DFT results

An In atom (neighbours O at 2.03, 2.15, 2.15 and 2.31 Å; H at 1.81 Å; nearest metal Zn at 3.16 Å; 1.81 Å from the defect) at an O vacancy holding two H (charge 0; as two H on metals; the missing O was bonded to 2 In and 2 Zn; nearest metals In at 2.0 Å, Zn at 2.2 Å, In at 2.3 Å, Zn at 2.5 Å and Zn at 3.5 Å) in amorphous InGaZnO4 of low density (5.53 g/cm³) was studied in r²SCAN ΔSCF (remark: not checked against measurements; a learned potential made the glass), where its E_B(In 3d) − ⟨E_B(In 3d, defect-free film)⟩ equals 0.17 eV.